Calculated properties

- Mn₂FeRh₃ (P4/mmm): DFT-r2SCAN shear modulus 91.3 GPa, Young's modulus 236 GPa, Poisson ratio 0.29, density 9.52 g/cm³, hydrostatic bulk modulus 192 GPa, universal anisotropy index 0.09
- Sc₆Sn₂CN (P4/mmm): DFT-r2SCAN shear modulus 86.6 GPa, Young's modulus 206 GPa, Poisson ratio 0.19, density 4.91 g/cm³, hydrostatic bulk modulus 112 GPa, universal anisotropy index 0.01
- Sc₂Mg₂CuAgAu₂ (P4̄m2): DFT-r2SCAN shear modulus 37.9 GPa, Young's modulus 101 GPa, Poisson ratio 0.33, density 8.18 g/cm³, hydrostatic bulk modulus 96.0 GPa, universal anisotropy index 1.0
- Sr7Ir4O15 (P21): DFT-r2SCAN shear modulus 55.8 GPa, Young's modulus 145 GPa, Poisson ratio 0.30, density 7.45 g/cm³, hydrostatic bulk modulus 119 GPa, universal anisotropy index 0.25
- Sc2AuS (Cmcm): DFT-r2SCAN shear modulus 44.9 GPa, Young's modulus 118 GPa, Poisson ratio 0.32, density 6.90 g/cm³, hydrostatic bulk modulus 106 GPa, universal anisotropy index 1.5
- MnGaMoO₆ (P4₂nm): r2SCAN+U shear modulus 121 GPa, Young's modulus 309 GPa, Poisson ratio 0.28, density 5.76 g/cm³, hydrostatic bulk modulus 232 GPa, universal anisotropy index 1.1
- lead(II) phosphate (C2/c): DFT-r2SCAN shear modulus 22.5 GPa, Young's modulus 57.4 GPa, Poisson ratio 0.27, density 6.80 g/cm³, hydrostatic bulk modulus 38.7 GPa, universal anisotropy index 2.1 [expt.: density = 7.43 g/cm³ (low-temperature monoclinic, single crystal, X-ray density); Pb3(PO4)2 (trigonal high-pressure phase, R-3m): bulk modulus = 43.93 GPa (298 K, fit to data at 1.8-6 GPa, extrapolated to zero pressure, compression)]
- Mn₃F₈ (Cc): r2SCAN+U+rVV10 shear modulus 16.0 GPa, Young's modulus 40.7 GPa, Poisson ratio 0.27, density 3.66 g/cm³, hydrostatic bulk modulus 20.7 GPa, universal anisotropy index 3.6
- double perovskite NaSm₂IrO₆: DFT-r2SCAN shear modulus 57.7 GPa, Young's modulus 151 GPa, Poisson ratio 0.31, density 8.06 g/cm³, hydrostatic bulk modulus 129 GPa, universal anisotropy index 0.20
- HfP₂S₆ (P4₂/m): DFT-r2SCAN shear modulus 14.9 GPa, Young's modulus 37.5 GPa, Poisson ratio 0.26, density 3.28 g/cm³, hydrostatic bulk modulus 23.4 GPa, universal anisotropy index 2.2
- Sc₈Te (P6̄2m): DFT-r2SCAN shear modulus 43.4 GPa, Young's modulus 105 GPa, Poisson ratio 0.21, density 3.68 g/cm³, hydrostatic bulk modulus 60.4 GPa, universal anisotropy index 0.05
- Pd2In (Pnma): DFT-r2SCAN shear modulus 38.3 GPa, Young's modulus 106 GPa, Poisson ratio 0.38, density 11 g/cm³, hydrostatic bulk modulus 146 GPa, universal anisotropy index 1.3